Calculated properties

MACE-MPA-0 (machine-learned potential) run on SnGe₇SeTe₇ (space group P1), neutral antisite Se on the Te sublattice (Se(Te)) (site 6 of 7), 32-atom supercell, referenced to the pure elements finished: formation energy = -0.1 eV
optB88-vdW run on In₅AlAs₂Sb₄ (space group P1), neutral antisite As on the Sb sublattice (As(Sb)) (site 4 of 4), 36-atom supercell, referenced to the pure elements (remark: doubtful: it includes the strain energy of another functional's geometry) finished: formation energy = -0.4 eV
DFT-r2SCAN run on HfTi4C2N3 (space group R3m), neutral C vacancy (next to 6 Ti), 40-atom cell, from the pure elements finished: formation energy = 1.4 eV
DFT-PBEsol run on TiNb₅Mo₆ (space group Immm), neutral antisite Nb on the Mo sublattice (Nb(Mo)) (next to 6 Nb and 2 Ti), 24-atom supercell, referenced to the pure elements finished: formation energy = 0.3 eV
DFT-r2SCAN run on ScGaAl2N4 (space group Cmmm), neutral Sc vacancy, 32-atom cell, from the pure elements finished: formation energy = 8.6 eV
MACE-MPA-0 (machine-learned potential) run on V₂S (space group P4/nmm), neutral antisite S on the vanadium sublattice (S(V)) (14-fold site), 24-atom supercell, V-rich conditions (remark: doubtful: it includes the strain energy of another functional's geometry) finished: formation energy = 1.9 eV
DFT-PBEsol run on HfZr₃P₄ (space group P3m1), neutral P self-interstitial (Pᵢ), 32-atom supercell, referenced to the pure elements finished: formation energy = 2.7 eV
DFT-r2SCAN run on Cd₅ZnS₂Se₄ (space group P31m), neutral antisite S on the Cd sublattice (S(Cd)) (next to 1 S and 3 Se), 36-atom supercell, referenced to the pure elements finished: formation energy = 3.7 eV
DFT-r2SCAN run on LaSc₃Al₈ (space group P3m1), neutral Sc-site vacancy (V(Sc)) (next to 12 Al, 1 La and 3 Sc), 36-atom supercell, referenced to the pure elements finished: formation energy = 2.8 eV
DFT-PBEsol run on Ba₂TiRuO₆ (space group I4/mmm), neutral Ba-site vacancy (V(Ba)), 30-atom supercell, referenced to the pure elements (remark: doubtful) finished: formation energy = 6.6 eV
r²SCAN+SOC run on Tl₂PbHfSe₄ (space group C2/c), neutral Hf self-interstitial (Hfᵢ), 32-atom supercell, referenced to the pure elements (remark: doubtful: it includes the strain energy of another functional's geometry) finished: formation energy = 1.8 eV
DFT (LDA) run on CdAl₂Te₄ (space group P4̄2m), neutral antisite Al on the Cd sublattice (Al(Cd)), 28-atom supercell, referenced to the pure elements (remark: doubtful: it includes the strain energy of another functional's geometry) finished: formation energy = 0.7 eV
DFT-HSE06 run on Sn₄PtSe₁₀ (space group P3̄m1), neutral Se-site vacancy (V(Se)) (site 4 of 5), 45-atom supercell, referenced to the pure elements (remark: doubtful: it includes the strain energy of another functional's geometry) finished: formation energy = 2.1 eV
rSCAN run on Ba₃TiFe₂O₉ (space group P3̄m1), neutral Li interstitial (Liᵢ), 30-atom supercell, referenced to the pure elements (remark: doubtful: it includes the strain energy of another functional's geometry) finished: formation energy = -1.2 eV
DFT-HSE06 run on CoAl₅ (space group I4/mcm), neutral Co-site vacancy (V(Co)), 24-atom supercell, Al-rich conditions (remark: doubtful: it includes the strain energy of another functional's geometry) finished: formation energy = 1.4 eV
DFT-r2SCAN run on Ti2CN (space group P3m1), neutral Ti vacancy (site 5 of 6), 48-atom cell, from the pure elements finished: formation energy = 5.5 eV